Computed values

crystal	case	theory	remark	result
F-transfer step from adsorbed ZnF$_2$ to the Ir(111) surface, ZnF$_2$* → ZnF* + F*	-	optB88-vdW//rev-vdW-DF2	the same calculation in rev-vdW-DF2 missed its lab check	barrier height from the adsorbed reactant to the transition state 0.16 eV; E$_{TS}$ − E(gas-phase reactant) -1.22 eV
surface reaction CCHCHCCHCC_ads → CHCHC_ads + CCHCC_ads over Ru(10$\bar{1}$5)	-	rev-vdW-DF2	this method missed its lab check	barrier height from the adsorbed reactant to the transition state 1.24 eV
the reaction AlH(CH3)2* → Al(CH3)2* + H* on Al-terminated θ-CuAl2(001) precovered with 15.7 Al per nm²	1.46 nm² cell	r²SCAN+rVV10//rev-vdW-DF2	the same calculation in rev-vdW-DF2 missed its lab check on clean surfaces' barriers; the surface itself rearranges	barrier height from the adsorbed reactant to the transition state 0.36 eV; reverse barrier height, E$_b$,rev, from products at infinite separation on the surface 0.14 eV; E$_{TS}$ − E(gas-phase reactant) -1.25 eV; TS energy shift, covered minus clean surface, gas-referenced -0.15 eV
I elimination from cyclo[CH(SiI$_2$)CHCHCHCH]* to give cyclo[CH(SiI)CHCHCHCH]* + I* on the Si-terminated (011) face of RhSi in the MnP structure (b < a < c)	-	RPBE//rev-vdW-DF2	the top lies below the separated reactants or products	barrier height from the adsorbed reactant to the transition state 0.06 eV
the reaction BH2N(C(CH3)(NCH3))(CH3)* → BHN(C(CH3)(NCH3))(CH3)* + H* on Rh(111)	-	r²SCAN+rVV10//rev-vdW-DF2	the same calculation in rev-vdW-DF2 missed its lab check; the slab's lower magnetic state isn't used	barrier height from the adsorbed reactant to the transition state 0.04 eV; E$_{TS}$ − E(gas-phase reactant) -3.37 eV
reaction Zn(C2H5)(dmap)* → Zn(dmap)* + C2H5* on Cu(111)	dmap: 1-dimethylamino-2-propoxide	optB88-vdW//rev-vdW-DF2	the same calculation in rev-vdW-DF2 missed its lab check	barrier height from the adsorbed reactant to the transition state 0.43 eV; E$_{TS}$ − E(gas-phase reactant) -1.26 eV
the reaction CHCHCHC* → CHCHCH* + C* on Si-terminated tetragonal MoSi2(112)	-	RPBE//rev-vdW-DF2	-	barrier height from the adsorbed reactant to the transition state 1.98 eV
Zn(C$_2$H$_5$)$_2$(a) → Zn(C$_2$H$_5$)(a) + C$_2$H$_5$(a) on zinc-precovered molybdenum (110) at 14.3 Zn nm⁻²	surface cell area 1.12 nm²	r²SCAN+rVV10//rev-vdW-DF2	the same calculation in rev-vdW-DF2 missed its lab check on clean surfaces' barriers	barrier height from the adsorbed reactant to the transition state 0.14 eV; E$_{TS}$ − E(gas-phase reactant) -0.84 eV; TS energy shift, covered minus clean surface, gas-referenced 1.09 eV
H$_2$O* → OH* + H* on O-precovered Al/Ni-terminated NiAl(110) (10.7 O/nm²)	surface cell area 0.94 nm²	RPBE//rev-vdW-DF2	the surface itself rearranges; the barrier may be too high, as the path starts above the reactants' lowest state	barrier height from the adsorbed reactant to the transition state 1.28 eV
the reaction BN* → B* + N* on Si-terminated PtSi(011) (axes b < a < c)	-	RPBE//rev-vdW-DF2	the surface itself rearranges; the barrier may be far too high, as the path may not begin at the reactant's lowest pose	barrier height from the adsorbed reactant to the transition state 2.72 eV
H-transfer step from adsorbed CH$_2$CH to the Pt(111) surface, CH$_2$CH* → C$_2$H$_2$* + H*	-	r²SCAN+rVV10//rev-vdW-DF2	the same calculation in rev-vdW-DF2 missed its lab check	barrier height from the adsorbed reactant to the transition state 0.69 eV
reaction Ti(N(CH3)2)2(HCl)NCl* → Ti(N(CH3)2)2NCl* + HCl* on N/Ti-terminated TiN(100)	-	r²SCAN+rVV10//rev-vdW-DF2	the same calculation in rev-vdW-DF2 missed its lab check; the barrier may be far too high, as the path may not begin at the reactant's lowest pose; a reactant or product has no intact minimum	barrier height from the adsorbed reactant to the transition state 0.92 eV